First-principles data

Crystal	System	Method	Remark	Result
gaseous MoO2Cl2(OMe2)	name: dichloro(dimethyl ether)dioxomolybdenum	r2SCAN-D4//ωB97X-D3(BJ)	not checked against measurements	IE_v 10.20 eV; adiabatic ionisation energy (cation relaxes to weakly associated fragments) 9.30 eV; EA_v 1.09 eV; adiabatic electron affinity (optimised anion fragmented but still loosely held together) 2.21 eV; vertical detachment energy of the anion (weakly bound fragments) 2.98 eV
gaseous AsH(SiH3)	name: hydrido(silyl)arsenic	r2SCAN-D4//ωB97X-D3(BJ)	not checked against measurements	IE_v 9.20 eV; adiabatic IP (cation undergoes rearrangement) 8.13 eV; EA_v 1.55 eV; adiabatic electron affinity Eea 1.71 eV; VDE (anion) 1.81 eV
gaseous RuO2(OH)2	name: dihydroxodioxoruthenium	PBE0-D3(BJ)//ωB97X-D3(BJ)	not checked against measurements; the double hybrid and the other functionals disagree	IE_v 10.38 eV
gaseous Ga(C5Me5)Me	name: methyl(pentamethylcyclopentadienyl)gallium	ωB97M-V//ωB97X-D3(BJ)	not checked against measurements	IE_v 5.93 eV; adiabatic ionization energy 4.83 eV; EA_v 0.57 eV; adiabatic electron affinity (rearranged anion) 1.47 eV; vertical photodetachment energy of the anion in its rearranged form 2.27 eV
gaseous Mo(NtBu)2H	name: bis(tert-butylimido)hydridomolybdenum	ωB97M-V//ωB97X-D3(BJ)	not checked against measurements	IE_v 7.08 eV; adiabatic ionization energy 6.64 eV
gaseous InH2(OH2)	name: aquadihydridoindium	ωB97M-V//ωB97X-D3(BJ)	not checked against measurements	IE_v 6.94 eV; adiabatic ionization energy 5.75 eV; EA_v 0.47 eV; adiabatic electron affinity (optimised anion fragmented but still loosely held together) 1.51 eV; vertical detachment energy of the anion (weakly bound fragments) 2.25 eV
gaseous AlH3(OMe2)	name: (dimethyl ether)trihydridoaluminium	B2GP-PLYP-D3(BJ)//ωB97X-D3(BJ)	not checked against measurements	IE_v 9.87 eV; adiabatic ionization energy 8.61 eV
gaseous RhClBr	name: bromochlororhodium	B2GP-PLYP-D3(BJ)//ωB97X-D3(BJ)	not checked against measurements	IE_v 9.90 eV; EA_v 3.42 eV; adiabatic electron affinity Eea 3.53 eV; VDE (anion) 3.65 eV
gaseous SiH2(NH2)	name: amidodihydridosilicon	PBE0-D3(BJ)//ωB97X-D3(BJ)	not checked against measurements	IE_v 7.67 eV; adiabatic ionization energy 6.79 eV; EA_v 0.14 eV; adiabatic electron affinity Eea 0.86 eV; VDE (anion) 1.58 eV
gaseous HfF(OH)3	name: fluorotrihydroxohafnium	ωB97M-V//ωB97X-D3(BJ)	not checked against measurements	IE_v 11.53 eV; adiabatic ionization energy 10.94 eV
gaseous W(PF3)3	name: tris(trifluorophosphine)tungsten	PBE0-D3(BJ)//ωB97X-D3(BJ)	not checked against measurements	IE_v 8.66 eV; adiabatic ionization energy 8.13 eV; EA_v 2.10 eV; adiabatic electron affinity Eea 2.28 eV; VDE (anion) 2.46 eV
gaseous Mo(NtBu)2(NH2)2	name: diamidobis(tert-butylimido)molybdenum	ωB97M-V//ωB97X-D3(BJ)	not checked against measurements	IE_v 8.03 eV; adiabatic ionization energy 7.47 eV; adiabatic electron affinity Eea 0.46 eV; VDE (anion) 1.76 eV
gaseous HfF4	name: hafnium tetrafluoride	PBE0-D3(BJ)//ωB97X-D3(BJ)	not checked against measurements	IE_v 14.44 eV; adiabatic ionization energy 13.87 eV; adiabatic electron affinity Eea 0.41 eV; VDE (anion) 2.17 eV
gaseous HfCl(OH)2	name: chlorodihydroxohafnium	ωB97M-V//ωB97X-D3(BJ)	not checked against measurements	IE_v 7.10 eV; adiabatic ionization energy 6.86 eV; EA_v 0.58 eV; adiabatic electron affinity Eea 0.74 eV; VDE (anion) 1.27 eV
gaseous SiCpCl2	name: dichloro(cyclopentadienyl)silicon	r2SCAN-D4//ωB97X-D3(BJ)	not checked against measurements	IE_v 8.42 eV; adiabatic ionization energy 6.45 eV; EA_v 1.39 eV; adiabatic electron affinity Eea 2.46 eV; VDE (anion) 3.21 eV
gaseous tBu-dad	name: 1,4-di-tert-butyl-1,4-diazabutadiene	r2SCAN-D4//ωB97X-D3(BJ)	this method's mean absolute error is over its lab check's limit	IE_v 8.45 eV; adiabatic electron affinity Eea 0.42 eV
gaseous LuO	name: lutetium monoxide	ωB97M-V//ωB97X-D3(BJ)	not checked against measurements	IE_v 6.77 eV; adiabatic ionization energy 6.74 eV; EA_v 1.63 eV; adiabatic electron affinity Eea 1.68 eV; VDE (anion) 1.71 eV
gaseous SeMe(vinyl)	name: methyl(vinyl)selenium	CCSD(T)//ωB97X-D3(BJ)	not checked against measurements	IE_v 8.26 eV; adiabatic ionization energy 8.14 eV
gaseous CF	name: carbon monofluoride	B2GP-PLYP-D3(BJ)//ωB97X-D3(BJ)	not checked against measurements	IE_v 9.68 eV; EA_v 0.11 eV; VDE (anion) 0.83 eV
gaseous Al(SiH3)	name: (silyl)aluminium	r2SCAN-D4//ωB97X-D3(BJ)	not checked against measurements	IE_v 7.43 eV; adiabatic ionization energy 7.23 eV; EA_v 0.84 eV; adiabatic electron affinity Eea 0.94 eV; VDE (anion) 0.96 eV
gaseous AlMe2(vinyl)	name: dimethyl(vinyl)aluminium	ωB97M-V//ωB97X-D3(BJ)	not checked against measurements	IE_v 9.78 eV; adiabatic ionization energy 8.83 eV
gaseous VOBr3	name: tribromooxovanadium	CCSD(T)//ωB97X-D3(BJ)	not checked against measurements; spin-contaminated	IE_v 10.70 eV
gaseous Si(allyl)Me3	name: (allyl)trimethylsilane	B2GP-PLYP-D3(BJ)//ωB97X-D3(BJ)	not checked against measurements	IE_v 8.90 eV; adiabatic ionization energy 8.19 eV
gaseous MoS	name: molybdenum monosulfide	PBE0-D3(BJ)//ωB97X-D3(BJ)	not checked against measurements	IE_v 7.46 eV; adiabatic ionization energy 7.44 eV; EA_v 1.44 eV; adiabatic electron affinity Eea 1.54 eV; VDE (anion) 1.59 eV